SiF4/Ge(100)-(2×1) with OH and H on opposite ends of each dimer and every OH on the same side of the row, coverage 0.78 per nm², intact by r2SCAN+rVV10 -> shortest bond from adsorbate Si to surface O 1.88 Å, shortest hydrogen bond (O-H···F, from the surface's H to the acceptor) 2.05 Å, largest change in Si-F bond length on adsorption 0.065 Å